Calculations on initially bare Nb(110), after adsorbing 9.8 I per nm² (0.92 nm² cell) with r²SCAN+rVV10 (remark: a rebuilt layer, which a real surface needn't reach; from a provisional projection) yield an arithmetic mean of the I-Nb ICOHP over added I atoms bonded to 2 Nb of -2.30 eV and a mean I-Nb bond order (ICOBI) for added I bonded to 2 Nb of 0.44.